Computed values

| compound | symmetry | case | functional | calculated smallest valence-to-conduction band gap at the same k-point [eV] |
|---|---|---|---|---|
| orthorhombic LiSiNO | Pca2<sub>1</sub> | (100) facet, d<sub>slab</sub> = 7.8 Å | HSE06@PBE | 5.012 |
| Li2TaNbO6 | R-3 | - | vdW-DF-C09 | 2.905 |
| trigonal In<sub>2</sub>AlP<sub>2</sub>As | P3m1 | (11-20) facet, d<sub>slab</sub> = 8.3 Å | GGA-PBE | 1.406 |
| tetragonal BaClBr | P4/nmm | (100) facet, d<sub>slab</sub> = 9.9 Å | PBE0@PBE | 6.673 |